{"compound": "cubic cadmium(II) telluride", "system": "hydrogen interstitial defect (H(i)), Δμi = 0 for all elements, relative to the elemental phases", "method": "rev-vdW-DF2 with HSE06 band edges", "remark": "not checked against measurements", "formation energy with Fermi level in mid gap [eV]": 1.09, "most stable charge with Fermi level in mid gap [e]": 1}
{"compound": "tellurobismuthite (dibismuth tritelluride)", "system": "hydrogen atom occupying a tellurium lattice site (H(Te)), using pure-element chemical potentials, for the 6c site with 3 Bi and 2 Te contacts averaging 3.36 Å", "method": "rev-vdW-DF2 with HSE06 band edges", "remark": "not checked against measurements", "formation energy with Fermi level in mid gap [eV]": 1.78, "most stable charge with Fermi level in mid gap [e]": 1}
{"compound": "orthorhombic diantimony trisulfide", "system": "platinum interstitial defect (Pt(i)), Δμi = 0 for all elements, relative to the elemental phases", "method": "HSE06", "remark": "a lower state may be missing; a hybrid suits this metal reservoir poorly; not checked against measurements", "formation energy with Fermi level in mid gap [eV]": 0.41, "most stable charge with Fermi level in mid gap [e]": 0.00, "formation energy with Fermi level at valence band top (charge +4) [eV]": -2.34, "formation energy with Fermi level at valence band top (charge +2) [eV]": -0.99, "formation energy with Fermi level at valence band top (charge 0) [eV]": 0.41, "formation energy with Fermi level at valence band top (charge -2) [eV]": 2.73}
{"compound": "ordered Ga0.25Al0.75P", "space_group": "P-43m", "system": "germanium atom occupying a phosphorus lattice site (Ge(P)), ordered structure, atoms exchanged with the bulk elements", "method": "r2SCAN with HSE06 band edges", "remark": "not checked against measurements", "formation energy with Fermi level in mid gap [eV]": 2.23, "most stable charge with Fermi level in mid gap [e]": -1}
{"compound": "normal spinel magnesium aluminium oxide", "system": "gold atom occupying a magnesium lattice site (Au(Mg)), Δμi = 0 for all elements, relative to the elemental phases", "method": "rev-vdW-DF2 with HSE06 band edges", "remark": "not checked against measurements", "formation energy with Fermi level in mid gap [eV]": 8.42, "most stable charge with Fermi level in mid gap [e]": -1}
{"compound": "rhombohedral yttrium oxide fluoride", "system": "platinum interstitial defect (Pt(i)), Δμi = 0 for all elements, relative to the elemental phases", "method": "rev-vdW-DF2 with HSE06 band edges", "remark": "a lower state may be missing; not checked against measurements", "formation energy with Fermi level in mid gap [eV]": 5.75, "most stable charge with Fermi level in mid gap [e]": 0.00}
{"compound": "zinc blende ZnS", "system": "iridium atom occupying a zinc lattice site (Ir(Zn)), Δμi = 0 for all elements, relative to the elemental phases", "method": "HSE06", "remark": "a hybrid suits this metal reservoir poorly; not checked against measurements", "formation energy with Fermi level in mid gap [eV]": 3.43, "most stable charge with Fermi level in mid gap [e]": 0.00, "formation energy with Fermi level at valence band top (charge +2) [eV]": 2.17, "formation energy with Fermi level at valence band top (charge +1) [eV]": 2.49, "formation energy with Fermi level at valence band top (charge 0) [eV]": 3.43, "formation energy with Fermi level at valence band top (charge -1) [eV]": 6.01}
{"compound": "ordered ZnSe0.25S0.75", "space_group": "P-43m", "system": "bromine atom occupying a selenium lattice site (Br(Se)), ordered structure, atoms exchanged with the bulk elements", "method": "HSE06", "remark": "not checked against measurements", "formation energy with Fermi level in mid gap [eV]": 0.31, "most stable charge with Fermi level in mid gap [e]": 1, "formation energy with Fermi level at valence band top (charge +1) [eV]": -1.21}
{"compound": "Mg3CdTe4", "space_group": "P-43m", "system": "Ca on Cd's site, an ordered alloy, with the pure elements as reservoirs", "method": "r2SCAN+rVV10 with HSE06 band edges", "remark": "not checked against measurements", "formation energy with Fermi level in mid gap [eV]": -1.93, "most stable charge with Fermi level in mid gap [e]": 0.00}
{"compound": "alpha-dibismuth triselenide", "system": "carbon interstitial defect (C(i)), Δμi = 0 for all elements, relative to the elemental phases", "method": "r2SCAN+rVV10 with HSE06 band edges", "remark": "a lower state may be missing; not checked against measurements", "formation energy with Fermi level in mid gap [eV]": 4.19, "most stable charge with Fermi level in mid gap [e]": 4}
{"compound": "zinc blende ZnTe", "system": "platinum atom occupying a zinc lattice site (Pt(Zn)), Δμi = 0 for all elements, relative to the elemental phases", "method": "rev-vdW-DF2 with HSE06 band edges", "remark": "not checked against measurements", "formation energy with Fermi level in mid gap [eV]": 1.88, "most stable charge with Fermi level in mid gap [e]": -1}
{"compound": "ScAl7N8", "space_group": "Cm", "system": "Li on Al's site, an ordered alloy, on the 2a site with 4 N neighbours at a mean 1.91 Å, with the pure elements as reservoirs", "method": "rev-vdW-DF2 with HSE06 band edges", "remark": "a lower state may be missing; not checked against measurements", "formation energy with Fermi level in mid gap [eV]": 3.45, "most stable charge with Fermi level in mid gap [e]": -2}
{"compound": "galena (lead monosulfide)", "space_group": "Fm-3m", "system": "nickel interstitial defect (Ni(i)), Δμi = 0 for all elements, relative to the elemental phases", "method": "HSE06", "remark": "a lower state may be missing; a hybrid suits this metal reservoir poorly; not checked against measurements", "formation energy with Fermi level in mid gap [eV]": 0.75, "most stable charge with Fermi level in mid gap [e]": 1, "formation energy with Fermi level at valence band top (charge +2) [eV]": 0.30, "formation energy with Fermi level at valence band top (charge +1) [eV]": 0.35, "formation energy with Fermi level at valence band top (charge 0) [eV]": 1.06}